Computed values

Compound; Symmetry; Case; Functional; Remark; Surface energy per unit area [J/m2]
ScZrSnC (11-20) surface; P6₃mc; 8.3 Å thin film; r2SCAN+SOC; doubtful: it includes the strain energy of another functional's geometry; 1.9